First-principles data

a single Mo adatom on one layer of pseudomorphic Pd on Cu(100) by transition-state theory on RPBE with r2SCAN+rVV10's prefactor (remark: not checked against measurements; a lower route may have been missed; the adatom is metastable, as it's lower once it enters or rearranges the surface; the adatom is partly embedded, or the surface buckles under it; probably depends on the cell's size; functionals disagree on its spin; the added element's arrangement is assumed; the prefactor is assumed, and may be tenfold off) => exchange rate per path with a surface atom at 25 °C 5700 s⁻¹, exchange rate per path with a surface atom at 100 °C 340000 s⁻¹, exchange rate per path with a surface atom at 250 °C 3.6e+07 s⁻¹, exchange rate per path with a surface atom at 400 °C 4.8e+08 s⁻¹